DFT results

HSE06-D3(BJ)//r2SCAN+rVV10 with a ωB97M-V cluster correction predicts that the etch step (*Si)2(*SiI)SiI + I2(g) → (*Si)(*SiI)SiI2 + *SiI (I2 breaking the Si-Si back bond) on silicon (100) surface in the 2×1 reconstruction with one iodine atom at each end of every dimer (1.18 nm² cell) (remark: not checked against measurements; includes the strain of a crowded layer) has an adsorption energy ΔE_ads of the unreacted species (more negative = more strongly bound) of -0.32 eV.
ωB97M-V//r2SCAN+rVV10 with a CCSD(T) cluster correction predicts that the reaction O-H* + Si(OMe)4 → O-Si(OMe)3* + MeOH (first ligand exchange) on non-crystalline SiO2 with 4.1 surface OH per nm² (1.45 nm² cell) (remark: not checked against measurements; one patch of a glass that a learned potential made) has an E_ads of the unreacted molecule (negative = bound) of -1.29 eV, a ΔE_rxn from the separated reactants to the separated products of -0.56 eV, a product-complex energy relative to the separated reactants (products adsorbed, not yet desorbed) of -0.91 eV and an energy of desorption of the gaseous product of 0.34 eV.
rev-vdW-DF2//r2SCAN+rVV10 predicts that the reaction SiH4(g) + H* → SiH3* + H2(g) (exchange with a surface group; the molecule's Si atom gives one of its own H atoms to the leaving group, and takes the surface's) at a surface Si atom on H-terminated Si(001)-(2×1) with a subsurface Ge neighbour (one atom, just below the reaction site) (2.36 nm² cell) (remark: not checked against measurements) has an E_ads of the unreacted molecule (negative = bound) of -0.20 eV, a ΔE_rxn from the separated reactants to the separated products of -0.21 eV, a product-complex energy relative to the separated reactants (products adsorbed, not yet desorbed) of -0.24 eV and an energy of desorption of the gaseous product of 0.03 eV.
RPBE//r2SCAN+rVV10 gives the ligand transfer O* + NbF5 → O-NbF4* + F*, which hands F to a top W atom (originally bonded to 5 O) on clean (001) facet of m-WO3 (1.08 nm² cell) (remark: not checked against measurements) an adsorption energy E_ads prior to reaction, with negative values for exothermic adsorption of -0.13 eV and a reaction energy from the separated reactants to the product, at the best site found of 1.24 eV.
RPBE//r2SCAN+rVV10 gives the reaction N-SiH2I* + NH2 → N-SiH2(NH2)* + I (ligand's substitution by a radical; following N-H* + SiH2I2 → N-SiH2I* + HI; the grafted Si is bonded to one NH of the surface) on β-Si3N4(0001) with respective NH2 and NH surface densities of 6.0 and 6.0 nm⁻² (1.50 nm² cell) (remark: not checked against measurements) a binding energy of the reactant to the surface (negative if bound) of 0.00 eV, a ΔE_rxn (separated reactants → separated products) of -0.94 eV, a reaction energy ΔE from non-interacting reactants to adsorbed products, desorption not included of -1.11 eV and a volatile by-product desorption energy of 0.17 eV.
r2SCAN+rVV10 predicts that the reaction AsH2C(CH3)3(g) → AsHC(CH3)3* + H* (dissociative adsorption) at neighbouring atoms of two dimers in one row (bare Ge and bare Ge) on bare germanium (001) wafer surface, 2×1 reconstructed (2.56 nm² cell) (remark: not checked against measurements) has an E_ads of the unreacted molecule (negative = bound) of -1.29 eV and an E(product) − E(separated reactants) of -1.64 eV.